formula	space group	case	method	remark	result
amorphous InGaZnO_x (In/Ga/Zn molar ratio 2/1/3)	-	metal atom (of those within 4 Å) whose 1s level changes most at an O vacancy (charge +2)	LAK ΔSCF on r2SCAN geometries	not checked against measurements; a learned potential made the glass; without the cell's charged background, about 0.2 eV higher per unit of positive charge	In 3d core-level shift (CLS) averaged over 4 In sites and referenced to the mean In binding energy in the defect-free film 0.07 eV; minimum In 3d core-level shift (CLS) across 4 In sites, referenced to the mean In binding energy in the defect-free film -0.13 eV; In 3d BE shift vs. the defect-free film's In mean (highest of 4 sites occupied by In) 0.50 eV
AlIr	Pm-3m	diffusion of interstitial chlorine	PBEsol on rescaled r2SCAN geometries	not checked against measurements; the real crystal is probably full of vacancies, unlike this ideal one; the small cell strains the interstitial, raising its energy; the small cell strains the saddle, raising its energy	activation barrier for 3D migration neglecting zero-point vibrational energy 0.60 eV; 3D diffusion barrier with r2SCAN zero-point correction 0.58 eV
gas-phase EI fragmentation pathway TiF<sub>2</sub>(NH<sub>2</sub>) + e⁻ → [TiF<sub>2</sub>]⁺ + NH<sub>2</sub> + 2e⁻	-	-	r2SCAN-D4//ωB97X-D3(BJ)	not checked against measurements	minimum energy thermochemically required for the reaction at 0 K 11.97 eV
RhSi	Pnma	Si excess of 0.2 at.%	r2SCAN + transition-state theory with r2SCAN vibrations	this method missed its lab check on diffusion in compounds; a lower path may exist	Arrhenius activation energy of the c-axis mass-transport diffusion coefficient of Rh (not the tracer coefficient) at 300 °C 2.92 eV; base-10 logarithm of the net-transport diffusion coefficient of rhodium along [001], as distinct from its tracer value, in cm²/s at 100 °C -44.6; base-10 logarithm of the net-transport diffusion coefficient of rhodium along [001], as distinct from its tracer value, in cm²/s at 300 °C -30.8; base-10 logarithm of the net-transport diffusion coefficient of rhodium along [001], as distinct from its tracer value, in cm²/s at 400 °C -27.0; Arrhenius pre-exponential term for net Rh transport diffusivity along [001], not tracer diffusivity 8e-06 cm²/s; c-axis diffusion activation volume of Rh for net transport, not tracer diffusion 1.20 atomic volumes
single interstitial In atom in a-Al<sub>2</sub>O<sub>3</sub>	-	+1 charge state, average over supercells	PBEsol on r2SCAN geometries	not checked against measurements; a learned potential made the glass; a lower path may be missing	energy barrier to migrate 10 Å from the most stable site 3.87 eV
melt-quenched amorphous InGaZnO<sub>4</sub> (quench rate 3 K/ps)	-	O atom (bonded to 3 In and 1 Zn; 3.32 Å from the defect) at an O vacancy holding one H (charge +1; as H on metal; the missing O was bonded to 2 In and 1 Zn; nearest metals Zn at 2.1 Å, In at 2.1 Å, In at 2.1 Å, Ga at 3.0 Å and Zn at 3.5 Å)	r²SCAN	not checked against measurements; a learned potential made the glass; without the cell's charged background, about 0.2 eV higher per unit of positive charge; with the core hole its sign may differ	initial-state O 1s core-level shift (CLS) from the mean O binding energy in the defect-free film -0.24 eV; initial-state contribution to the O 1s binding energy shift, referenced to the same atom with no defect present 0.09 eV
oxidative-addition intermediate for RhCl(CO)(g) + Si<sub>2</sub>H<sub>6</sub>(g) → Rh(SiH<sub>3</sub>)<sub>2</sub>Cl(CO)(g)	-	S = 1, with both the original and the newly formed bonds	ωB97X-D3(BJ)	-	bond length d_Si–Si of the cleaving bond 2.31 Å; Mayer index for the Si–Si bond that undergoes scission 0.92; Rh–Si distance (bond formed in the reaction) 2.67 Å; Mayer bond order of the Rh–Si bond formed in the reaction 0.32
CH<sub>3</sub>CH<sub>2</sub>C(O)CHCHCCHCH* + O* → CH<sub>3</sub>CH<sub>2</sub>C(O)CCHCCHCH* + OH* on Mo(110)	-	-	rev-vdW-DF2	-	length of the breaking C-H bond in the transition state 1.52 Å; H-O bond length in the transition state (forming bond) 1.24 Å; magnitude of the imaginary frequency at the transition state in the rigid-slab approximation 1449 1/cm; q<sub>Bader</sub>(ads) at the TS -3.17 e; ZPE correction to E<sub>a</sub>,fwd -0.12 eV
ordered In<sub>0.125</sub>Al<sub>0.875</sub>N	Cm	zirconium substitutional on aluminum, atomically ordered alloy, substitution at the 4b Wyckoff site, 4 neighbouring N atoms, average site–N distance 1.90 Å	DD-RSH-CAM	less sure for a partly filled d or f shell; this method missed its lab check	donor level (+/0) above E<sub>v</sub> 4.78 eV; donor level (+/0) below E<sub>c</sub> 0.45 eV
S-adsorbed RuAl(110) (θ = 16.0 S/nm², initially adsorbate-free surface)	-	surface area of 1.00 nm² per cell	rev-vdW-DF2//r2SCAN+rVV10	a rebuilt layer, which a real surface needn't reach; r2SCAN+rVV10 missed its lab check on level shifts; r2SCAN+rVV10's magnetism here may be an artefact	electron work function 5.72 eV; Δφ vs. the unmodified surface 0.79 eV
Nb	Im-3m	freestanding (110) thin film (t = 1.41 nm), 6-atomic-layer-thick film	PBEsol + non-self-consistent spin-orbit coupling on rescaled r2SCAN geometries	-	Fermi-level DOS per atom 1.38 states/(eV atom)
2H polytype of WS<sub>2</sub> (P63/mmc) with phosphorus replacing 6.25% of the sulfur (2.3×10²¹ dopant atoms per cm³)	-	neutral dopants periodically arranged in the layered bulk, cell fixed to the undoped r2SCAN+rVV10 one, spin-orbit interaction omitted	HSE06 on r2SCAN+rVV10 geometries	not checked against measurements	penetration of the Fermi level into the valence band of the impurity-free host with as many holes in a uniform negative background 0.773 eV
Al(CH<sub>3</sub>)Cl<sub>2</sub>/Cu(111)	-	-	rev-vdW-DF2	this method missed its lab check	adsorption energy E<sub>ads</sub> (negative = bound) -1.21 eV; ΔE<sub>f</sub> [Al(s), CH<sub>4</sub>(g), HCl(g), H<sub>2</sub>(g) reference] -2.74 eV
MoSi<sub>2</sub>	I4/mmm	vacancy-mediated migration of copper, Si-site substitutional–vacancy pair, vacancy also on the Si site	r²SCAN	this method missed its lab check; may not be converged with the cell's size; a lower, disordered structure isn't counted	activation energy for diffusion with a frozen-in vacancy concentration 1.04 eV
sp²-hybridized amorphous BN	-	reaction B-N + H2 → B-H + H-N of one molecule with one B-N bond, for the bond that gave the lowest TS in the search	r2SCAN+rVV10	barely checked against measurements; the glass is a bond-switching model; probably about 0.2 eV too low, to judge by coupled cluster on molecules; the H passes by way of another atom	activation energy relative to the molecule's lowest-energy state next to the bond 0.37 eV
CHNH<sub>2</sub>(ads) → CNH<sub>2</sub>(ads) + H(ads) on the W(110) surface	-	-	RPBE//rev-vdW-DF2	-	activation energy (E<sub>a</sub>) relative to the adsorbed reactant state 0.31 eV